First-principles data

formula & symmetry & functional & net magnetic moment μ [Bohr magnetons per atom] \\
\hline
PbGe2O6 & P-31m, no. 162 & r2SCAN+rVV10 & 0.0 \\
Ba2Ru3Ga8 & Cmmm, no. 65 & r²SCAN & 0.0 \\
Ba4As2Br & R-3m, no. 166 & r2SCAN+rVV10 & 0.0 \\
Sc4RuRhPb2 & P4/mmm, no. 123 & r²SCAN & 0.0 \\
Mg12Sb3AsN4 & P4/mmm, no. 123 & r2SCAN+rVV10 & 0.0 \\
Sc6Nb3C8 & P-31m, no. 162 & PBEsol & 0.0 \\
Cu2GeTeSe2 & Cc, no. 9 & r2SCAN+rVV10 & 0.0 \\
Fe10Ga4Te3 & P6_3/m, no. 176 & r²SCAN & 1.5 \\
LaY8Mn7O24 & P-1 & r2SCAN+U & 0.7 \\
Zr3Bi & Cmcm, no. 63 & r²SCAN & 0.0 \\
ordered Ge0.75Si0.25 & P3m1, no. 156 & r²SCAN & 0.0 \\
PbMg38O39 & I4/m & r²SCAN & 0.0 \\